Calculated properties

formula  symmetry  case  functional  result
Cs4PdPtH4  Cmmm  -  DD-PBE0  theoretical band-gap energy 2.46 eV
h-BN  P63/mmc  +0.75% uniaxial strain along [1-100]  DFT-LDA  E_strain 1.305 meV atom⁻¹; tension-positive uniaxial stress 6.363 GPa
Rb2TeO3  P321  -0.75% biaxial strain in the (0001) plane  HISS  theoretical band-gap energy 5.32 eV
tetragonal KCaSb (potassium calcium antimonide)  P4/nmm, #129  -  r2SCAN0  lowest photon energy hν with α ≥ 10 μm⁻¹ 3.508 eV; reflectivity at 589 nm 17.21 %; real refractive index (589 nm) 2.418; k at 589 nm 0.000; real refractive index (193 nm) 1.252; k at 193 nm 1.564
rhombohedral Ta2Nb3Ge (tantalum niobium germanide)  R-3m, #166  -  r2SCAN meta-GGA  phonon-limited in-plane resistivity ρab at 300 K 65.77 μΩ-cm; c-axis ρe-ph at 300 K 61.01 μΩ-cm; EPC constant λ 0.901; electron mean free path at 300 K 2.055 nm
SnI2  P3m1  +1.12% shear strain between [0001] and [1-100]  rVV10  E_strain 0.133 meV atom⁻¹; shearing stress (τ) 0.092 GPa
cubic Sr2TiPbO6 (strontium titanium lead oxide)  Fm-3m, #225  -  DFT-LDA  mean electronic dielectric constant ε∞ 5.578; long-wavelength index of refraction (isotropic average) 2.362; Δn (ne − no) 0.000
2H-CuAlO2  P63/mmc  -1.2% biaxial strain in the (11-20) plane  PBEsol+D3(BJ)  theoretical min. direct gap 2.494 eV